First-principles data

| Formula | Space group | Method | Bulk modulus B [GPa] |
|---|---|---|---|
| K2AcLaS4 | P2/m | MACE-MPA-0 (machine-learned potential) | 33 |